LAK ΔSCF on r2SCAN geometries predicts that a Ta atom (bonded to 2 O at 2.01 to 2.05 Å and 5 N at 2.22 to 2.26 Å; in the electrode's outer plane) in a stack of amorphous HfO2 between TaN(001) electrodes with 4.8 more O per nm² (remark: atoms' shifts narrowly missed their lab check; one small model of the interface; the stack has a lower, rebuilt form) has a Fermi-referenced Ta 4f binding energy of the solid minus the vacuum-referenced value for TaF<sub>5</sub> gas of -10.48 eV and a ΔBE (Ta 4f, vs. electrode-interior mean) of 1.30 eV.